Computed values

According to AM05, Ca$_{2}$AgCuS$_{2}$F$_{2}$ (P$\bar{4}$m2, #115) has an effective mass of electrons of 0.34 m_0.

According to PBEsol, ordered K$_{2}$LiAl$_{0.5}$Ga$_{0.5}$P$_{2}$ (I222, #23) (at 8 GPa) has an effective mass of electrons of 0.61 m_0.

According to HSE12, NaAlSe2 (I-42d) (on the lattice of AgAlSe2) has an effective mass of electrons of 0.25 m_0.

According to LDA, AgGaS$_{2}$ (I$\bar{4}$2d, #122) (on the lattice of AgGaSe2) has an effective mass of electrons of 0.08 m_0.

At the r2SCAN level, AlGaSSe2 (P1) shows an effective mass of electrons of 0.46 m_0.

According to r2SCAN, ordered RuAs$_{1.5}$P$_{0.5}$ (Pm, #6) has an effective mass of electrons of 0.72 m_0.

At the GLLB-SC level, ordered MoOI$_{0.5}$Cl$_{3.5}$ (P1, #1) (at 2 GPa) shows an effective mass of electrons of 1.55 m_0.

At the LDA (VWN) level, ordered Sr$_{2}$PCl$_{0.5}$I$_{0.5}$ (R$\bar{3}$m, #166) shows an effective mass of electrons of 0.45 m_0.

According to r2SCAN, C$_{4}$H$_{5}$N$_{3}$O$_{2}$ (P1, #1) (-2% uniaxial strain along [010]) (remark: doubtful) has an effective mass of electrons of 2.71 m_0.

According to BEEF-vdW, C8H2Cl4O4 (C2/m) (at 1.5 GPa) has an effective mass of electrons of 2.51 m_0.

According to r2SCAN, KNbO$_{3}$ (P4mm, #99) (remark: doubtful: the cells may differ in a second way, such as a distortion that only some of them made, so their differences needn't come from the stated change) has an effective mass of electrons of 0.43 m_0.

According to r2SCAN, 2H delafossite AgAlO$_{2}$ has an effective mass of electrons of 0.52 m_0.

At the optB88-vdW level, ZrPtS4 (P2/m) (+0.5% uniaxial strain along [001]) shows an effective mass of electrons of 0.44 m_0.

According to HSE12s, ScCo2TaO6 (R3) (remark: doubtful: the cells may be in different spin or electronic states, so their differences needn't come from the stated change) has an effective mass of electrons of 2.36 m_0.

At the HSE06 level, YCuS$_{2}$ (P3m1, #156) shows an effective mass of electrons of 0.79 m_0.

At the PBEsol level, ScInAlN3 (P3m1) (+1.2% uniaxial strain along [0001]) shows an effective mass of electrons of 0.26 m_0.

According to LDA, ordered Mg$_{0.5}$Zn$_{0.5}$WO$_{4}$ (P2, #3) has an effective mass of electrons of 1.61 m_0.

According to WC, CsAuHgS$_{2}$ (Cmme, #67) (remark: doubtful) has an effective mass of electrons of 0.52 m_0.

At the rSCAN level, YGaO$_{3}$ (Pm$\bar{3}$m, #221) shows an effective mass of electrons of 0.52 m_0.

According to GLLB-SC, ordered Zn$_{0.5}$Mg$_{0.5}$Se (Pmc2$_{1}$, #26) has an effective mass of electrons of 0.19 m_0.

According to r2SCAN, Cd5ZnS2Te4 (Cm) (+3% biaxial strain in the (001) plane, other dimensions held) has an effective mass of electrons of 0.10 m_0.

According to rev-vdW-DF2, As$_{4}$SO$_{7}$ (P$\bar{1}$, #2) has an effective mass of electrons of 1.48 m_0.

At the PBEsol+D3(BJ) level, ilmenite-type CaSnO$_{3}$ (-4.5% biaxial strain in the (0001) plane) shows an effective mass of electrons of 0.39 m_0.

According to HISS, CH$_{7}$P$_{7}$O$_{4}$ (Pc, #7) (+2% biaxial strain in the (100) plane) has an effective mass of electrons of 2.35 m_0.